Simulation summary

ωB97M-V//ωB97X-D3(BJ) gives gaseous W(O)Et2 (name: diethyloxotungsten) (remark: not checked against measurements; a ground state's spin is unsure) an AEA (anion rearranges) of 2.33 eV.
r2SCAN gives an In atom (bonded to 6 O; 2.67 Å from the defect) at interstitial H (charge +1; as a hydroxyl; nearest metals Ga at 2.3 Å, Ga at 2.5 Å, Ga at 2.6 Å, In at 2.7 Å and In at 3.5 Å) in amorphous multicomponent oxide with In, Ga and Zn cations in a mole ratio of 2:2:1 (remark: not checked against measurements; a learned potential made the glass; includes a lasting rearrangement of the glass; without the cell's charged background, about 0.2 eV higher per unit of positive charge; with the core hole its sign may differ) an initial-state contribution to the In 1s binding energy shift from the average over In atoms in the defect-free film of -0.02 eV and a defect-induced initial-state shift in the In 1s binding energy of the same atom of -0.03 eV.
r2SCAN + spin-orbit coupling gives B2 PdAl (Pm-3m) (remark: not checked against measurements) a ρ₀λ product (constant mean free path approximation) of 8.15 ×10⁻¹⁶ Ω m².
PBE0-D3(BJ)//ωB97X-D3(BJ) predicts that the gas-phase dissociative ionization e⁻ + SnCl3(OEt) → SnCl2(OEt) + Cl⁺ + 2 e⁻ (remark: not checked against measurements) has a thermodynamic energy threshold E_thr at 0 K of 16.48 eV.
transition-state theory on ωB97M-V//r2SCAN+rVV10 gives the reaction SiH2Cl* + H* → SiH2* + HCl(g) (elimination from an adsorbed fragment; the group's Cl leaves with the other site's H, and its Si atom bonds to that site) at an atom of a step's edge and the lower terrace's nearest (Si-SiH2Cl and C-H) on 4H-SiC(000-1) with bilayer-height steps and H termination away from the reaction site (A = 2.62 nm² per surface cell) (remark: not checked against measurements) a log k (base 10, s⁻¹), 1100 °C of 1.9, a log k (base 10, s⁻¹), 1350 °C of 3.6 and a log k (base 10, s⁻¹), 1600 °C of 4.9.
rev-vdW-DF2//r2SCAN+rVV10 gives HfCl4 adsorbed on pristine (100) surface of TiC (A = 1.21 nm² per cell) (remark: not checked against measurements) a molecular adsorption energy (negative if bound) of -2.57 eV.
HISS gives an O vacancy holding two H in amorphous In-Zn oxide (In:Zn = 1:2) (remark: a learned potential made the glass; not checked against measurements; a larger cell would probably lower r2SCAN's barrier at some sites) a between-site standard deviation of the lowest one-step barrier height ΔE‡ for converting a pair of M–H species to H2 (net charge 0) of 0.30 eV and a standard deviation σ among sites of the smallest one-hop energy barrier for converting two metal-bonded hydrogen atoms into one metal-bonded hydrogen atom and a hydroxyl at charge 0 of 0.38 eV.
transition-state theory on r2SCAN+rVV10 predicts that the etch step (*N)2(*NH)SiCl + HF(g) → (*N)2(*NH)SiF + HCl(g) (HF replacing Cl) on (0001)-oriented β-Si3N4 capped with Cl and NH at respective areal densities of 6.0 and 6.0 per nm² (simulation cell of 1.50 nm²) (remark: this method missed its lab check on barriers) has a log10 reaction rate (s⁻¹ per free site, from gas, 1 Torr, 25 °C) of -21.6, a log10 reaction rate (s⁻¹ per free site, from gas, 1 Torr, 250 °C) of -11.2, a log10 reaction rate (s⁻¹ per free site, from gas, 1 Torr, 600 °C) of -5.6, a log10 k (k in s⁻¹, reaction from the adsorbed state, 25 °C) of -15.7 and a log10 k (k in s⁻¹, reaction from the adsorbed state, 250 °C) of -4.3.
RPBE on rescaled r2SCAN geometries predicts that a free-standing 1.9 nm thick (110) film of RuAl (Pm-3m) (9-atomic-layer slab, ordered N adsorption on the top side at a coverage of 7.9 × 10¹⁴ atoms/cm², conduction along [1-10] at 300 K) (remark: not checked against measurements) has a ballistic conductance per unit width for a Fermi level shift of -0.2 eV of 19.6 G₀/nm, a ballistic conductance per unit width for a Fermi level shift of -0.1 eV of 19.1 G₀/nm, a ballistic conductance per unit width for a Fermi level shift of +0.1 eV of 15.1 G₀/nm and a ballistic conductance per unit width for a Fermi level shift of +0.2 eV of 12.9 G₀/nm.
ωB97M-V//ωB97X-D3(BJ) predicts that gaseous GeI2 (name: diiodogermylene) (remark: not checked against measurements; probably a little low, as the bonds to iodine come out too short) has a vertical electron affinity of 1.62 eV and a vertical detachment energy of the anion of 1.97 eV.
r2SCAN ΔSCF on r2SCAN+rVV10 geometries predicts that a C atom (in C2H6Al; bonded to 3 H and Al; one of 2 alike) of the adsorbed product of the step Si-H* + AlMe3 → Si-AlMe2* + CH4 on H-terminated Si(100)-(2×1) (one H per dimer atom) (areal coverage of 0.85 per square nanometer) (remark: its lab check passed, but had no case like this; the product may have lower forms) has a BE(C 1s) relative to E_vac of the surface prior to adsorption (single-line experimental calibration) of 288.52 eV.
HSE06 (partly with r2SCAN force constants) + T-matrix and Boltzmann transport gives C on Al's site in zinc-blende AlP (F-43m) (charge +1, no free-carrier scattering, 1e20 defects/cm³) (remark: the same calculation in r2SCAN missed its lab check on dopants that give free carriers; the defect's scattering is probably a little low) a lattice contribution to the thermal conductivity at 200 K of 97.2 W/m-K, a lattice contribution to the thermal conductivity at 400 K of 48.1 W/m-K and a lattice contribution to the thermal conductivity at 600 K of 32.9 W/m-K.
PBEsol gives Al migration by the vacancy mechanism in hcp Ru (P63/mmc) (path: the lowest for long-range travel, on Ru's site, paired with a vacancy of Ru) (remark: a rival form or path lies close; this method missed its lab check) a migration volume ΔVm = ∂Em/∂P of 1.6 Å^3, a dE_m/dε for in-plane biaxial strain, (001) plane (ε > 0 in tension) of -84 meV/%, a lowest (signed) strain coefficient of the migration energy among orientations, under uniaxial tension along [100] of -68 meV/% and a maximum strain derivative of the migration barrier over orientations, uniaxial stress along [100] (tensile strain positive) of 29 meV/%.
HSE06 on r2SCAN+rVV10 geometries gives Sm-doped monoclinic ZrO2 (P21/c) with Sm on 6.25% of cation sites and charge-compensating vacancies on 1.56% of O sites (relaxed lattice parameters and positions (zero stress), one Zr30Sm2O63 SQS, no configurational averaging) (remark: not checked against measurements; 4f levels left out) a shift of the highest occupied level from its position in the polar Pca2_1 phase, using anion alignment of 0.02 eV and a conduction-band offset relative to the polar Pca21 phase (anion-aligned) of 0.45 eV.
a mean-field microkinetic model on rev-vdW-DF2 (worse than guessing on published processes) predicts that thermal ALD of CoSi on Co/Si-terminated CoSi(100) from CoH(PF3)4, then SiH2Cl2 (doses: 10 Pa for 2 s then 100 Pa for 10 s, with 5 s purges) (remark: this model missed its lab check; growth from the precursor alone may be false; no growth of CoSi; that may be false, as this functional puts deposition too far uphill; not yet steady) has a net GPC (Co, 300 °C) of 0.00 atoms/nm², a net GPC (Si, 300 °C) of 0.00 atoms/nm², a net GPC (Co, 400 °C) of 0.00 atoms/nm² and a net GPC (Si, 400 °C) of 0.0080 atoms/nm².
r2SCAN+rVV10 gives one Al adatom on Al(111) with substitutional Zn at x = 0.25 in the first atomic layer (remark: not checked against measurements; the added element's arrangement is assumed) a minimum activation energy for surface diffusion by hopping of 0.131 eV.